DFT results

ωB97M-V/SMD//B3LYP-D4 predicts that the intermediate species in Ti–O bond rupture via NH3 attack on Ti(OH)3-OTi(OH)3 (a molecular model of TiO2) in aqueous medium (3 further explicit waters, etchant at 1 mol/L, a path on which the metal first binds the new group; at this point: with the bond whole and a new group other than water on the metal) has a Wiberg bond index (WBI) for the Ti-O bond to the departing group of 0.62, an IAO charge on the central Ti atom of 1.36 e, a net atomic charge of the leaving O from IAO population analysis of -0.76 e and a Ti-N WBO (newly formed bond) of 0.34.